DFT results

Formula & Symmetry & System & Theory & Remark & Result \\
\hline
hydroxylated (101) face of α-cristobalite SiO$_2$ with 4.9 OH nm⁻² present as single silanols & - & band of the symmetric C-H stretch of CH3 bonded to Si (3 modes per cell) at the reacting site after the step O-H* + SiMe3(NMe2) → O-SiMe3* + HNMe2, cell area 1.6 nm² & HSE06-D3(BJ) & such values missed their lab check in r2SCAN+rVV10; the product may have lower forms & intensity-weighted mean harmonic frequency 3031 cm-1 \\
OH-functionalized Si(111) surface with one group bonded to each top-layer Si & - & band of the torsion of OH bonded to Si (2 modes per cell) at the reacting site before the step O-H* + SiMe3(NMe2) → O-SiMe3* + HNMe2, cell area 1.2 nm² & r2SCAN+rVV10 & an idealized termination; less sure, as it couples to atoms that were held & intensity-weighted mean harmonic frequency 330 cm-1; ω$_{harm}$ (D in place of H) 257 cm-1 \\
β-Si$_3$N$_4$(0001) with 6.0 NH$_2$/nm² and 6.0 NH/nm² & - & band of the rock of NH2 bonded to Si (mixed with the Si-N stretch of NH bonded to Hf and Si; the lower in wavenumber of 2 such; one mode per cell) at the reacting site after the step N-H* + HfCp(NMe2)3 → N-Hf(C5H5)(NMe2)2* + HNMe2, cell area 1.5 nm² & rev-vdW-DF2 & such values missed their lab check in r2SCAN+rVV10; the product may have lower forms & ν̃_harm 855 cm-1 \\
Ru(0001) (clean) & - & band of the rock of CH2 bonded to N and Ru (mixed with the twist of CH2 bonded to N and Ru; one mode per cell) at the reacting site after the step NMe2* → MeN=CH2* + H* (earlier: NMe2 is adsorbed alone), cell area 1.0 nm² & rev-vdW-DF2 & such values missed their lab check in r2SCAN+rVV10; the product may have lower forms & ν̃_harm 614 cm-1 \\
2H-aluminum nitride & - & complex of a Ca substitutional on Al and a Si substitutional on Al (CaAl–SiAl), charge +1, C1 symmetry, local vibrational mode: the only one, mainly a stretch of N-Si & r²SCAN & may lie within the host's longitudinal optical band & ν$_{harm}$ 917 cm-1; harmonic vibrational frequency with silicon-30 substituted for the defect's silicon-28 atom 912 cm-1 \\
Mo(110) (clean) & - & band of the symmetric Mo-O stretch of O bonded to three Mo (one mode per cell) at the reacting site after the step OH* → O* + H* (earlier: OH is adsorbed alone), cell area 1.1 nm² & rev-vdW-DF2 & such values missed their lab check in r2SCAN+rVV10; the product may have lower forms & ν̃_harm 530 cm-1 \\
zinc-blende SiGe & F-43m & Ga on Si's site next to interstitial O, an ordered alloy, charge -1, Cs symmetry, local vibrational mode: the 2nd highest of 3 & PBEsol at r2SCAN's lattice & - & harmonic vibrational frequency (64-site supercell, single k-point) 487 cm-1 \\
amorphous InGaZnO$_4$ with a surface OH density of 6.9 nm⁻² & - & gain peak (mostly the antisymmetric C-H stretch of CH3 bonded to Si) in the infrared difference spectrum (after less before, reacting groups only, field normal to the surface, 20 cm-1 line width) of the step O-H* + O-SiMe2(NMe2)* → (O)2SiMe2* + HNMe2 (earlier: SiMe2(NMe2)2 binds at O-H and loses NMe2 as HNMe2), cell area 1.2 nm² & r2SCAN+rVV10 & such values missed their lab check in r2SCAN+rVV10; one small patch, and a learned potential made the glass; the product may have lower forms & ν̃_harm 3057 cm-1 \\
wurtzite gallium(III) nitride & P6$_3$mc & complex of a B substitutional on Ga and the N self-interstitial (B$_{Ga}$–N$_{i}$), charge 0, Cs symmetry, local vibrational mode: the 2nd highest of 10, shared by the defect's N and B & HSE06 at r2SCAN's lattice & - & ν$_{harm}$ 981 cm-1 \\
4H-SiC & P63mc & Mg on Si's site next to interstitial F, 4H polytype, charge 0, Cs symmetry, local vibrational mode: the 2nd highest of 6, mainly a stretch of C-F & PBEsol at r2SCAN's lattice & may lie within the host's longitudinal optical band & ν$_{harm}$ 969 cm-1 \\
zinc blende indium(III) phosphide & F$\bar{4}$3m & complex of a N substitutional on P and a Si substitutional on In (NP–SiIn), charge +1, C3v symmetry, local vibrational mode: the 2nd highest of 6, 2-fold degenerate & RPBE at r2SCAN's lattice & - & harmonic vibrational frequency (64-site supercell, single k-point) 403 cm-1 \\